{"formula": "Cs2Sb2Al2O7", "sg": "P-3m1", "case": "Ba substituting for Cs, 1 in 6", "xc": "SevenNet-l3i5 (machine-learned potential)", "substitutional energy [eV]": -1.81}
{"formula": "Ge₃Si₅", "sg": "#121", "case": "As atom occupying a Ge lattice site (As_Ge) (site 1 of 2), 1 in 24", "xc": "r2SCAN", "remark": "doubtful", "substitutional energy [eV]": 0.49}
{"formula": "Ga₃AlSb₄", "sg": "#20", "case": "In atom occupying an Al lattice site (In_Al), 1 in 4", "xc": "mBEEF", "remark": "doubtful: it includes the strain energy of another functional's geometry", "substitutional energy [eV]": 0.28}
{"formula": "LaIrAl6", "sg": "P4/mmm", "case": "Zr substituting for La, 1 in 4", "xc": "PBEsol", "substitutional energy [eV]": 1.60}
{"formula": "Hf₃TiBi₂P₂", "sg": "#156", "case": "Ge atom occupying a Bi lattice site (Ge_Bi) (next to 6 Hf), 1 in 8", "xc": "r2SCAN", "substitutional energy [eV]": -0.24}
{"formula": "Ba₅Ta₄O₁₅", "sg": "#164", "case": "Cd atom occupying a Ta lattice site (Cd_Ta) (3-fold site), 1 in 4", "xc": "PBEsol", "substitutional energy [eV]": 11.78}
{"formula": "MgAu5Ag2", "sg": "C2/m", "case": "Cd substituting for Mg, 1 in 4", "xc": "HSE06", "substitutional energy [eV]": 1.03}
{"formula": "MnPtNi₂N", "sg": "#123", "case": "Cd atom occupying a Mn lattice site (Cd_Mn), 1 in 8", "xc": "r2SCAN", "substitutional energy [eV]": 1.91}
{"formula": "In₃Ga₄AlN₈", "sg": "#160", "case": "Hg atom occupying an In lattice site (Hg_In) (site 2 of 3), 1 in 9", "xc": "r2SCAN", "substitutional energy [eV]": 3.38}
{"formula": "Hg4SSe3", "sg": "Pmn21", "case": "Cl substituting for Se (site 1 of 2), 1 in 12", "xc": "MACE-MPA-0 (machine-learned potential)", "substitutional energy [eV]": -0.50}
{"formula": "Li₂Sn₂Se₃", "sg": "#2", "case": "Na atom occupying a Li lattice site (Na_Li), 1 in 10", "xc": "PBEsol", "substitutional energy [eV]": 0.63}
{"formula": "Nb₃Mo₁₃", "sg": "#221", "case": "Ti atom occupying a Mo lattice site (Ti_Mo) (site 3 of 4), 1 in 26", "xc": "PBEsol", "remark": "doubtful", "substitutional energy [eV]": -0.39}